With r²SCAN, we obtain for interstitial C in α-Al2O3 (space group R-3c) (in its lowest form at each charge) (remark: a doubtful state; not checked against measurements) a transition level above valence band (-1/-2) of 4.71 eV, a pressure coefficient of the transition level's height above the valence band (-1/-2) of 14 meV/GPa and a pressure coefficient of the transition level's depth below the conduction band (-1/-2) of 35 meV/GPa.
With optB88-vdW//rev-vdW-DF2, we obtain for CH2CH2I on C2H5/Ru(0001) at a precoverage of 4.9 C2H5/nm² (surface cell area 1.02 nm²) (remark: the same calculation in rev-vdW-DF2 missed its lab check on clean surfaces; an adsorbed state may be short-lived; the layer has a lower arrangement that the search missed; the search may have missed a lower arrangement of the layer) a formation energy (against CH4(g), HI(g) and H2(g)) of 1.30 eV.
With HSE06 on r2SCAN geometries, we obtain for an O atom (bonded to 4 Zn at 1.96 to 2.09 Å) in a-In-Zn-O (cation ratio In:Zn = 1:5) (quenched structure 6, no defects) (remark: such values missed their lab check; a learned potential made the glass) a quadrupole coupling C_Q of ¹⁷O of 2.35 MHz.
Calculations on the reaction HCl* → Cl* + H* on Si-terminated MnP-type RhSi(011) (axes b < a < c) precovered with 8.8 Cl per nm² (1.58 nm² cell) with harmonic transition-state theory on RPBE//rev-vdW-DF2 (remark: the saddle has no imaginary mode on a rigid slab; the reactant is unbound in this method, so this means little) yield a log10 of the forward rate constant in s⁻¹ (200 °C) of 6.7, a log10 of the forward rate constant in s⁻¹ (300 °C) of 7.7 and a log10 of the forward rate constant in s⁻¹ (400 °C) of 8.5.